At the GGA-PBEsol level, the band of the Ir-C stretch of CH2 bonded to C and Ir (one mode per cell) at the reacting site before the step ZnEt* → Zn* + Et* (earlier: ZnEt2 dissociates at its bond to Et) on pristine Ir(111) slab (simulation cell of 1.0 nm²) (remark: such values missed their lab check in r2SCAN+rVV10) shows a harmonic frequency of 479 cm-1.

At the r2SCAN+rVV10 on rescaled r2SCAN geometries level, chlorine trapped by the carbon vacancy in hafnium(IV) carbide (HfC) (space group Fm$\bar{3}$m) (relative to the defect-free crystal, Cl adjacent to 6 Hf, HCl as Cl source and H$_2$ as by-product, pure C as reservoir for the removed C) (remark: not checked against measurements) shows an E$_{sol}$ (no ZPE) of 1.13 eV and an E$_{sol}$ incl. r2SCAN ZPE of 1.14 eV.